Simulation summary

Compound & Symmetry & System & Theory & Result \\
\hline
Pt2Pd3Cu & P4/mmm & - & DFT-PBEsol & lattice parameter a 2.750 Å; lattice parameter c 11.24 Å; mass per unit volume 15.10 g/cm3; avg. NN distance r$_{NN}$ 2.671 Å; mean bond length at the Pd site for 12-fold coordination 2.718 Å \\
Au$_3$Ag$_2$Zn$_2$ & C2/m & Al$_{Zn}$ center, 1 of 8 replaced & DFT (r2SCAN) & lattice parameter a 8.969 Å; b 4.082 Å; lattice parameter c 6.424 Å; mean dopant–neighbour distance over the 12 closest atoms 2.847 Å; volume change per atom 0.201 % \\
Ge$_9$Si$_2$C & P3m1 & P$_{Si}$ center (site 2 of 2), 1 of 6 replaced & DFT (r2SCAN) & lattice parameter a 3.858 Å; lattice parameter c 19.09 Å; mean dopant–neighbour distance over the 4 closest atoms 2.389 Å; volume change per atom -0.017 % \\
As4S3Te3 & - & sheet & DFT-PBEsol & lattice parameter a 3.776 Å; b 6.686 Å; geometric thickness (center to center of the outermost atoms) 6.739 Å \\